Calculated properties

According to r2SCAN, Hf3ZrS2 (space group P-3m1) has a density of electronic states g(E) within roughly 0.4 eV on either side of the Fermi level of 0.307 states/eV per atom, a Γ-point frequency of the computational cell's topmost phonon branch of 364.6 cm-1 and an enthalpy of mixing ΔH<sub>mix</sub> from the P-3m1 end members Zr<sub>2</sub>S and Hf<sub>2</sub>S of 2.323 meV atom⁻¹.
At the r2SCAN level, monoclinic Ca<sub>2</sub>Sn<sub>3</sub>O<sub>8</sub> (space group C2/m) (+1% uniaxial deformation along [010]) shows a lowest optical-branch frequency at the BZ center (negative for an imaginary mode) of 120.8 cm-1, an average high-frequency dielectric constant of 3.450 and a static refractive index n(0) averaged over directions of 1.857.
At the PBEsol+DMFT level, SrZrRh2 (space group P4/mmm) shows a calculated band gap E<sub>g</sub> of 0.00 eV.
At the r2SCAN level, orthorhombic perovskite yttrium indium oxide (+1.5% isotropic strain within the (001) plane) shows a total energy per atom referenced to zero strain of 4.864 meV atom⁻¹ and an avg. in-plane stress (+ = tension) of 3.946 GPa.